Σ3 (112)[1-10] symmetric tilt grain boundary in fcc Al
functional: r2SCAN
min. Al-Al interatomic distance, d<sub>min</sub>: 2.70 angstrom